First-principles data

## the reaction cyclo[C(C(CH2)2)CH(O)CHC(CH)CHCH]* → cyclo[C(C(CH2)2)CH(O)CHC(C)CHCH]* + H* on Ru(0001)
RPBE//rev-vdW-DF2 results
activation barrier from the adsorbed reactant: 0.37 eV

## dissociation of adsorbed SiClF2 into SiF2* and Cl* on Si-terminated Mo3Si(110)
harmonic transition-state theory on RPBE//rev-vdW-DF2 results
log10 of the forward rate constant in s⁻¹ (200 °C): 9.1
log10 of the forward rate constant in s⁻¹ (300 °C): 9.8
log10 of the forward rate constant in s⁻¹ (400 °C): 10.3
log10 of the backward rate constant in s⁻¹ (300 °C, per site at unit coverages): 12.1

## amorphous multicomponent oxide with In, Ga and Zn cations in a mole ratio of 3:1:2, O atom (bonded to 1 In, 1 Ga and 1 Zn at 1.84 to 2.32 Å), defect-free, quenched sample 4
r2SCAN meta-GGA results
remark: such values missed their lab check; a learned potential made the glass
quadrupole coupling C_Q of ¹⁷O: -3.48 MHz
field-gradient asymmetry η: 0.57

## gas-phase dissociative electron attachment e⁻ + TiMeF3 → TiF3⁻ + CH3
CCSD(T)//ωB97X-D3(BJ) results
remark: not checked against measurements; spin-contaminated
thermochemical threshold energy at 0 K: 1.53 eV

## Cl at the coincidence interface of Cu(111) with Ru(0001), one solute atom per 0.72 nm², matched at 13:12 surface cells, rotated by 16.1°, Ru strained by -2.7% and -2.7%
DFT (PBEsol) results
remark: the same calculation in r2SCAN missed its lab check; an idealized interface, with no sites tried inside the Ru; the conductor would break within itself first
Rice-Wang change in the work of separation per solute atom (negative if embrittling) (solute on the Ru fracture surface): -3.52 eV

## Sr in place of Pb at the head-to-tail 90° domain wall on (101) in tetragonal PbTiO3, charge 0, defect at (0, 0, 0) of the non-polar parent's cell, one defect per 89 Å² of wall
LDA on r2SCAN+rVV10 geometries results
remark: not checked against measurements
binding energy to the wall (positive if they attract): 0.012 eV
size of its energy difference between the two domains: 0.001 eV

## wurtzite AlN in P63mc, O on N's site, charge +1
r2SCAN meta-GGA results
Bader charge of Al (mean over 4 atoms 2.0 Å from the defect's centre): 2.41 e
Bader charge of N (mean over 3 atoms 3.0 Å from the defect's centre): -2.40 e
Bader charge of N (mean over 8 atoms 3.1 Å from the defect's centre): -2.40 e

## gaseous PtF2, name: platinum difluoride
ωB97M-V without VV10//ωB97X-D3(BJ) results
dipole moment: 0.00 D

## amorphous InGaZnO4 (cooled at 3 K/ps), O atom (bonded to 3 In and 1 Zn at 1.97 to 2.45 Å), defect-free, quenched sample 8
r2SCAN meta-GGA results
remark: such values missed their lab check; a learned potential made the glass; the sign means little, as η is near 1
quadrupole coupling C_Q of ¹⁷O: 1.81 MHz
field-gradient asymmetry η: 0.92

## amorphous multicomponent oxide with In, Ga and Zn cations in a mole ratio of 1:3:6, O atom (bonded to 1 Ga and 3 Zn; 2.63 Å from the defect) at an O vacancy (charge 0; the missing O was bonded to 1 Ga and 3 Zn; nearest metals Zn at 2.1 Å, Zn at 2.1 Å, Zn at 2.5 Å, Ga at 2.6 Å and Ga at 3.1 Å)
r2SCAN meta-GGA results
remark: such values missed their lab check; a learned potential made the glass
quadrupole coupling C_Q of ¹⁷O: 4.35 MHz
field-gradient asymmetry η: 0.54

## diamond cubic silicon, F–Sb defect pair (F_i–Sb_Si), in its lowest form at each charge
HSE06 hybrid DFT results
remark: the pair may not be bound
transition level above the valence band top at a hydrostatic volume change of -1.5% (+2/0): 0.171 eV
transition level above the valence band top at a hydrostatic volume change of +1.5% (+2/0): 0.233 eV
transition level above the valence band top at -2% biaxial strain in the (001) plane in the most favourable orientation (+2/0): 0.064 eV
transition level above the valence band top at +2% biaxial strain in the (001) plane in the most favourable orientation (+2/0): 0.092 eV
transition level above the valence band top at -1% strain under uniaxial stress along [110] in the most favourable orientation (+2/0): 0.138 eV
transition level above the valence band top at +1% strain under uniaxial stress along [110] in the most favourable orientation (+2/0): 0.197 eV

## C substituting for Si at the coincidence interface of tetragonal MoSi2(110) with β-Si3N4(0001), one solute atom per 0.53 nm², matched at 3:1 surface cells, rotated by 29.9°, Si3N4 strained by 3.1% and 2.8%
DFT (PBEsol) results
remark: not checked against measurements; an idealized interface, with no sites tried inside the Si3N4; the solute relaxes over 1 Å off that site
segregation energy from a substitutional site in bulk MoSi2 (negative if bound) (most stable site): -1.83 eV

## gaseous FeH2(CO)2, name: dicarbonyldihydridoiron
ωB97X-D3(BJ) results
Hirshfeld charge on the Fe atom: 0.14 e
Hirshfeld charge on each H atom: -0.12 e
Hirshfeld charge on each carbonyl ligand: 0.05 e
Hirshfeld spin population on the Fe atom: 2.12
Hirshfeld spin population on each H atom: -0.02
Hirshfeld spin population on each carbonyl ligand: -0.04

## C DB backed by three Si atoms near the interface of SiO2 with the polar faces of 4H-SiC, interface model 4, 0.8 Å into the 4H-SiC from interface 2, the C face, (000-1), of 4H-SiC against SiO2, total charge 0, reaction: C• + H2 → C-H + H
HISS results
remark: one path at one site in one model; the same calculation in HSE06 missed its lab check
forward barrier: 0.68 eV
reverse barrier: 0.71 eV
reaction energy (final less initial state): -0.03 eV

## amorphous multicomponent oxide with In, Ga and Zn cations in a mole ratio of 4:2:3, O atom (neighbours In at 2.08 Å (which has 4 O), In at 2.09 Å (5 O), In at 2.21 Å (6 O); 2.28 Å from the defect) at an O vacancy (charge +2; the missing O was bonded to 4 In; nearest metals In at 2.3 Å, In at 2.3 Å, In at 2.6 Å, In at 2.6 Å and In at 3.3 Å)
r2SCAN meta-GGA results
remark: not checked against measurements; a learned potential made the glass; without the cell's charged background, about 0.2 eV higher per unit of positive charge; with the core hole its sign may differ
initial-state O 1s binding-energy shift (relative to its element's mean in the defect-free film): 0.37 eV
initial-state O 1s binding-energy shift (relative to the same atom without the defect): 0.54 eV

## gaseous HfCl4(OH2), name: aquatetrachlorohafnium
ωB97M-V//ωB97X-D3(BJ) results
remark: not checked against measurements
vertical ionization energy: 11.28 eV
adiabatic ionization energy: 10.20 eV
vertical electron affinity: 0.42 eV
adiabatic electron affinity: 0.96 eV
anion vertical detachment energy: 2.01 eV

## perovskite SrTiO3 with 1 Ba for Sr in 4 formula units, stress-free, space group Pm
r2SCAN+rVV10 results
remark: not checked against measurements; a lower form of the perovskite cell exists
largest displacement of O from its ideal site: 0.05 Å

## single gas-phase pair of neutral V and Ni atoms, lowest electronic state found, positive if the Ni end is positive
scalar-relativistic r2SCAN results
dipole moment (0.5 Å apart): -2.48 D
dipole moment (0.6 Å apart): -2.49 D
dipole moment (0.7 Å apart): -3.22 D
dipole moment (0.8 Å apart): -3.61 D
dipole moment (0.9 Å apart): -3.18 D
dipole moment (1 Å apart): -3.35 D

## ZnO (hexagonal, P63mc) with 6.25% B occupancy on the Zn site (2.6×10²¹ cm⁻³), periodic array of neutral dopants, at the undoped r2SCAN lattice, site symmetry 3m
r2SCAN meta-GGA results
remark: not checked against measurements
mean nearest-neighbor distance of B: 1.540 Å
shortest nearest-neighbor distance of B: 1.527 Å
longest nearest-neighbor distance of B: 1.544 Å
displacement of B from the lattice site: 0.04 Å
mean nearest-neighbor distance of the replaced atom in the undoped host: 1.973 Å

## the reaction cyclo[CCHCH2CH2CHCHCHCH]* → cyclo[CCHCH2CHCHCHCHCH]* + H* on Si-terminated IrSi(011) (axes b < a < c)
harmonic transition-state theory on r2SCAN+rVV10//rev-vdW-DF2 results
remark: the same calculation in rev-vdW-DF2 missed its lab check on barriers
log10 of the forward rate constant in s⁻¹ (200 °C): 2.8
log10 of the forward rate constant in s⁻¹ (300 °C): 4.8
log10 of the forward rate constant in s⁻¹ (400 °C): 6.1
log10 of the backward rate constant in s⁻¹ (300 °C, per site at unit coverages): 2.3

## boron phosphide in F-43m, extrinsic (extra-plane) stacking fault on (111)
PBEsol on r2SCAN geometries results
remark: not checked against measurements
fault energy: 6.2 mJ/m²

## the gas-phase reaction W(NtBu)2(OiPr)2 → W(NtBu)2(OiPr) + OiPr
PBE0-D3(BJ) results
W-O distance to the leaving ligand in the reactant: 1.886 Å
total Wiberg-Mayer bond order to the leaving ligand: 0.84
relaxed force constant of the bond that breaks: 399 N/m
Bader charge on the leaving ligand in the reactant: -0.57 e
electronic dissociation energy to unrelaxed fragments: 457 kJ/mol

## P42/nmc-phase Hf0.5Zr0.5O2 whose cation sites are 6.25% Ca and whose O sites are 3.12% vacant, the vacancies compensating the dopant, stress-free, one quasi-random Hf15Zr15Ca2O62 cell
HSE06 hybrid DFT results
remark: not checked against measurements; the tetragonal cell is distorted, and is tetragonal only on average
shortest edge of the pseudocubic cell: 5.102 Å
middle edge of the pseudocubic cell: 5.109 Å
longest edge of the pseudocubic cell: 5.159 Å

## wurtzite AlN with Sc on 50% of the cation sites, with the dopants confined to every second basal plane, stress-free, Al24Sc24N48 cell, uniform polarization reversal through the layered hexagonal structure
r2SCAN+rVV10 results
remark: this method missed its lab check; real films switch at far lower fields
intrinsic coercive field from the path's steepest slope (forward): 12.7 MV/cm
intrinsic coercive field from the path's steepest slope (backward): 12.7 MV/cm